DFT results

Formula; Space group; System; Functional; Result
Mg₂Sb₂Te₅; P3̄m1; temperature: 900, bands: hse06, carriers: holes, doping: 19; r²SCAN's bands fitted to HSE06's (with spin-orbit coupling); HSE06 band gap of the underlying bands, including spin–orbit coupling 0.76 eV
Zn₃In₂F₈ (zinc indium fluoride); C2/m; -; G0W0@r²SCAN; "G₀W₀ onset energy for fast impact ionization by hot electrons 7.4 eV; theoretical Eg (G0W0, as used in the ionization rates) 5.05 eV; G0W0 electron lifetime at 15 eV above the CBM 1.13 fs"